Crystal  Space group  Case  Theory  Result
ZrScAg₈  No. 12  -  PBEsol  density of states within about 0.2 eV of the Fermi level 0.501 states/eV per atom; shear modulus (Hill average) 32.35 GPa; Young's modulus (Hill average) 88.41 GPa; Poisson's ratio (Hill average) 0.367; longitudinal speed of sound in a polycrystal 4.031 km/s; transverse speed of sound in a polycrystal 1.849 km/s
NbRe₂S₂Se₄  No. 156  -  r2SCAN+D3(BJ)  energy of formation -0.53 eV per atom
MgCu₂SiSSe₃  No. 8  biaxially strained by +1.6% in the (001) plane  MS2  hole mass (harmonic mean over directions) 0.543 m_e
V6RhPd  Pm-3  -  MACE-MPA-0 (machine-learned potential)  energy of formation -0.23 eV per atom